DFT results

Task: estimate the r²SCAN result for an O atom (bonded to 2 Ga and 1 Zn; 3.34 Å from the defect) at an O vacancy (charge +2; the missing O was bonded to 1 In, 2 Ga and 1 Zn; nearest metals In at 2.4 Å, Ga at 2.5 Å, Zn at 2.5 Å, Ga at 2.7 Å and Ga at 3.3 Å) in low-density amorphous structure of InGaZnO4 at 5.53 grams per cubic centimetre (remark: not checked against measurements; a learned potential made the glass; without the cell's charged background, about 0.2 eV higher per unit of positive charge; with the core hole its sign may differ).
Answer: O 1s binding energy shift in the initial-state approximation, relative to the O mean in the pristine film 0.02 eV and ΔEB(O 1s, initial state) with respect to the same site in the defect-free cell -0.07 eV

Task: estimate the r²SCAN result for an O atom (bonded to 4 Zn; 2.75 Å from the defect) at interstitial H (charge +1; as a hydroxyl; nearest metals Zn at 2.5 Å, Zn at 2.6 Å, In at 2.6 Å, In at 2.6 Å and In at 2.8 Å) in amorphous InGaZnO_x (In/Ga/Zn molar ratio 5/1/6) (remark: not checked against measurements; a learned potential made the glass; without the cell's charged background, about 0.2 eV higher per unit of positive charge; with the core hole its sign may differ).
Answer: O 1s binding energy shift in the initial-state approximation, relative to the O mean in the pristine film 0.06 eV and ΔEB(O 1s, initial state) with respect to the same site in the defect-free cell -0.03 eV

Task: estimate the r²SCAN result for an O atom (bonded to 2 In, 1 Ga and 1 Zn; to 2 In and 1 Zn without the defect; 3.63 Å from the defect) at an O vacancy holding one H (charge -1; as H on metal; the missing O was bonded to 2 In and 1 Ga; nearest metals Ga at 1.8 Å, In at 2.2 Å, In at 2.2 Å, Ga at 3.4 Å and In at 3.5 Å) in amorphous InGaZnO_x (In/Ga/Zn molar ratio 2/3/1) (remark: not checked against measurements; a learned potential made the glass; it may ionize in a larger cell; metals trap two of the electrons, and in HSE06 such forms are almost never as stable as charge +1; includes a lasting rearrangement of the glass; without the cell's charged background, about 0.2 eV higher per unit of positive charge; with the core hole its sign may differ).
Answer: O 1s binding energy shift in the initial-state approximation, relative to the O mean in the pristine film -0.09 eV and ΔEB(O 1s, initial state) with respect to the same site in the defect-free cell 0.19 eV

Q: What does r²SCAN give for an O atom (bonded to 2 In and 2 Ga; to 1 In and 2 Ga without the defect; 3.02 Å from the defect) at an O vacancy holding one H (charge -1; as H on metal; the missing O was bonded to 1 In, 1 Ga and 2 Zn; nearest metals In at 1.8 Å, Zn at 2.0 Å, Zn at 2.3 Å, Ga at 2.7 Å and Ga at 3.5 Å) in amorphous In-Ga-Zn oxide (In:Ga:Zn = 2:1:1) (remark: not checked against measurements; a learned potential made the glass; it may ionize in a larger cell; metals trap two of the electrons, and in HSE06 such forms are almost never as stable as charge +1; without the cell's charged background, about 0.2 eV higher per unit of positive charge; with the core hole its sign may differ)?
A: The O 1s binding energy shift in the initial-state approximation, relative to the O mean in the pristine film is -0.13 eV and the ΔEB(O 1s, initial state) with respect to the same site in the defect-free cell is -0.05 eV.

Task: estimate the r²SCAN result for an O atom (neighbours Ga at 1.93 Å (which has 5 O), In at 2.13 Å (6 O), In at 2.16 Å (6 O), Zn at 2.31 Å (5 O)) in amorphous InGaZnO_x (In/Ga/Zn molar ratio 3/1/2) (pristine structure from quench run 1) (remark: not checked against measurements; a learned potential made the glass).
Answer: O 1s binding energy shift in the initial-state approximation, relative to the O mean in the pristine film -0.04 eV

Q: What does r²SCAN give for an O atom (bonded to 4 In; 3.82 Å from the defect) at an O vacancy (charge 0; the missing O was bonded to 3 In; nearest metals In at 1.9 Å, In at 2.4 Å, In at 3.1 Å, In at 3.7 Å and In at 3.8 Å) in amorphous In2O3 (remark: not checked against measurements; a learned potential made the glass; the structure isn't a minimum in HSE06; it may ionize in a larger cell; includes a lasting rearrangement of the glass; with the core hole its sign may differ)?
A: The O 1s binding energy shift in the initial-state approximation, relative to the O mean in the pristine film is 0.09 eV and the ΔEB(O 1s, initial state) with respect to the same site in the defect-free cell is 0.06 eV.

Task: estimate the r²SCAN result for an O atom (bonded to 1 Ga and 2 Zn; to 2 Ga and 2 Zn without the defect; 2.14 Å from the defect) at an O vacancy (charge +2; the missing O was bonded to 1 In, 1 Ga and 2 Zn; nearest metals Zn at 2.1 Å, Zn at 2.1 Å, In at 2.4 Å, Ga at 2.6 Å and In at 3.0 Å) in amorphous InGaZnO_x (In/Ga/Zn molar ratio 2/1/3) (remark: not checked against measurements; a learned potential made the glass; without the cell's charged background, about 0.2 eV higher per unit of positive charge; with the core hole its sign may differ).
Answer: O 1s binding energy shift in the initial-state approximation, relative to the O mean in the pristine film 0.17 eV and ΔEB(O 1s, initial state) with respect to the same site in the defect-free cell -0.27 eV

Q: What does r²SCAN give for an O atom (bonded to 3 Ga; 3.27 Å from the defect) at an O vacancy (charge 0; the missing O was bonded to 3 Ga; nearest metals Ga at 1.5 Å, Ga at 1.6 Å, Ga at 2.3 Å, In at 3.1 Å and Ga at 3.4 Å) in a-InGaO (In:Ga = 1:5) (remark: not checked against measurements; a learned potential made the glass; with the core hole its sign may differ)?
A: The O 1s binding energy shift in the initial-state approximation, relative to the O mean in the pristine film is 0.16 eV and the ΔEB(O 1s, initial state) with respect to the same site in the defect-free cell is -0.20 eV.

Q: What does r²SCAN give for an O atom (bonded to 2 In and 1 Ga; 2.46 Å from the defect) at interstitial H (charge -1; as H on metal; nearest metals Ga at 1.7 Å, In at 1.9 Å, Zn at 2.7 Å, In at 3.1 Å and Zn at 3.2 Å) in amorphous InGaZnO_x (In/Ga/Zn molar ratio 1/1/2) (remark: not checked against measurements; a learned potential made the glass; usually not the lowest form at this charge; without the cell's charged background, about 0.2 eV higher per unit of positive charge; with the core hole its sign may differ)?
A: The O 1s binding energy shift in the initial-state approximation, relative to the O mean in the pristine film is -0.04 eV and the ΔEB(O 1s, initial state) with respect to the same site in the defect-free cell is -0.27 eV.

Q: What does r²SCAN give for an O atom (bonded to 3 In; 3.08 Å from the defect) at an O vacancy holding one H (charge -1; as H on metal; the missing O was bonded to 3 In and 1 Ga; nearest metals Ga at 1.6 Å, In at 2.2 Å, In at 2.4 Å, In at 2.5 Å and Ga at 3.4 Å) in amorphous InGaZnO_x (In/Ga/Zn molar ratio 2/1/2) (remark: not checked against measurements; a learned potential made the glass; it may ionize in a larger cell; metals trap two of the electrons, and in HSE06 such forms are almost never as stable as charge +1; includes a lasting rearrangement of the glass; without the cell's charged background, about 0.2 eV higher per unit of positive charge; with the core hole its sign may differ)?
A: The O 1s binding energy shift in the initial-state approximation, relative to the O mean in the pristine film is -0.15 eV and the ΔEB(O 1s, initial state) with respect to the same site in the defect-free cell is -0.08 eV.

Q: What does r²SCAN give for an O atom (bonded to 3 In; 2.67 Å from the defect) at interstitial H (charge +1; as a hydroxyl; nearest metals In at 2.5 Å, In at 2.7 Å, In at 2.7 Å, In at 2.9 Å and In at 3.2 Å) in a-InGaO (In:Ga = 3:1) (remark: not checked against measurements; a learned potential made the glass; without the cell's charged background, about 0.2 eV higher per unit of positive charge; with the core hole its sign may differ)?
A: The O 1s binding energy shift in the initial-state approximation, relative to the O mean in the pristine film is 0.20 eV and the ΔEB(O 1s, initial state) with respect to the same site in the defect-free cell is 0.19 eV.

Task: estimate the r²SCAN result for an O atom (neighbours Zn at 1.90 Å (which has 4 O), Zn at 1.91 Å (4 O), In at 2.00 Å (4 O); 3.73 Å from the defect) at an O vacancy (charge +2; the missing O was bonded to 1 Ga and 2 Zn; nearest metals Ga at 1.8 Å, Zn at 2.6 Å, Zn at 3.0 Å, Zn at 3.3 Å and Zn at 3.5 Å) in amorphous InGaZnO_x (In/Ga/Zn molar ratio 1/3/6) (remark: not checked against measurements; a learned potential made the glass; includes a lasting rearrangement of the glass; without the cell's charged background, about 0.2 eV higher per unit of positive charge; with the core hole its sign may differ).
Answer: O 1s binding energy shift in the initial-state approximation, relative to the O mean in the pristine film -0.53 eV and ΔEB(O 1s, initial state) with respect to the same site in the defect-free cell -1.24 eV

Task: estimate the r²SCAN result for an O atom (bonded to 3 In and 1 Ga; to 4 In and 1 Ga without the defect; 3.21 Å from the defect) at an O vacancy holding two H (charge 0; as two H on metals; the missing O was bonded to 4 In; nearest metals In at 2.1 Å, In at 2.2 Å, In at 2.6 Å, In at 2.6 Å and In at 3.5 Å) in a-InGaO (In:Ga = 2:1) (remark: not checked against measurements; a learned potential made the glass; with the core hole its sign may differ).
Answer: O 1s binding energy shift in the initial-state approximation, relative to the O mean in the pristine film -0.29 eV and ΔEB(O 1s, initial state) with respect to the same site in the defect-free cell -0.26 eV

Q: What does r²SCAN give for an O atom (bonded to 1 In and 2 Ga; 2.98 Å from the defect) at an O vacancy (charge 0; the missing O was bonded to 3 In and 1 Ga; nearest metals Ga at 1.8 Å, In at 1.8 Å, In at 2.2 Å, In at 2.5 Å and Ga at 3.3 Å) in a-InGaO (In:Ga = 1:1) (remark: not checked against measurements; a learned potential made the glass; with the core hole its sign may differ)?
A: The O 1s binding energy shift in the initial-state approximation, relative to the O mean in the pristine film is -0.06 eV and the ΔEB(O 1s, initial state) with respect to the same site in the defect-free cell is -0.04 eV.

Task: estimate the r²SCAN result for an O atom (bonded to 2 In, 1 Ga and 1 Zn; 3.69 Å from the defect) at interstitial H (charge -1; as a hydroxyl; nearest metals Zn at 2.3 Å, Zn at 2.4 Å, Ga at 2.5 Å, Ga at 2.6 Å and In at 2.6 Å) in amorphous InGaZnO_x (In/Ga/Zn molar ratio 3/1/1) (remark: not checked against measurements; a learned potential made the glass; it may ionize in a larger cell; metals trap two of the electrons, and in HSE06 such forms are almost never as stable as charge +1; without the cell's charged background, about 0.2 eV higher per unit of positive charge; with the core hole its sign may differ).
Answer: O 1s binding energy shift in the initial-state approximation, relative to the O mean in the pristine film 0.54 eV and ΔEB(O 1s, initial state) with respect to the same site in the defect-free cell 0.02 eV

Q: What does r²SCAN give for an O atom (bonded to 4 In; 3.72 Å from the defect) at an O vacancy (charge 0; the missing O was bonded to 2 In, 1 Ga and 1 Zn; nearest metals In at 1.6 Å, In at 2.0 Å, Zn at 2.5 Å, Ga at 2.8 Å and Zn at 3.6 Å) in amorphous InGaZnO_x (In/Ga/Zn molar ratio 5/1/3) (remark: not checked against measurements; a learned potential made the glass; with the core hole its sign may differ)?
A: The O 1s binding energy shift in the initial-state approximation, relative to the O mean in the pristine film is -0.33 eV and the ΔEB(O 1s, initial state) with respect to the same site in the defect-free cell is -0.01 eV.